Computed values

Q: What does HSE06 give for Lu2CrTh3O12 (P-42m)?
A: The computed min. direct gap is 3.56 eV.